With TASK, we obtain for interstitial H near the interfaces of the ZrO2/SiO2/Si(001) structure (a-SiO2, 0.3 Å from interface 4 (bottom Si(001) face against SiO2), 1 O neighbours for q = +1, 1 Si neighbours for q = -1) (remark: one site in one model; shallow levels aren't counted; its depth differs with its charge) a charge state of lowest formation energy with E_F at the silicon valence band edge of 1 e and a stable charge state at the Si CBM of -1 e.

Calculations on ScN in Fm-3m (in tension along [111], other stresses relaxed) with r2SCAN (remark: past the first instability in r2SCAN) yield an elastic strain energy per atom under a tensile strain of 40% of 1744.1 meV per atom, an elastic strain energy per atom under a tensile strain of 42.5% of 1907.4 meV per atom and an elastic strain energy per atom under a tensile strain of 45% of 2068.1 meV per atom.

With r2SCAN+rVV10, we obtain for the reaction O-H* + SiMe(NMe2)3 → O-SiMe(NMe2)2* + HNMe2 (first ligand exchange) on hydroxylated α-Al2O3(0001) surface bearing 15.3 bridging OH per nm² (cell area 1.37 nm²) a newly formed Si–O bond distance in the final state of 1.64 Å.

Calculations on P on Si's site near the interface of SiO2 on Si0.75Ge0.25(001) strained to Si (1.1 Å into the amorphous SiO2 from interface 1, at a site bonded to 4 O, Fermi level at the VBM of Si0.75Ge0.25, against black P and Si) with r2SCAN (remark: one site in one model; not checked against measurements) yield an E^f (q = +1) of 3.39 eV, an E^f (q = 0) of 4.71 eV and an E^f (q = -1) of 4.60 eV.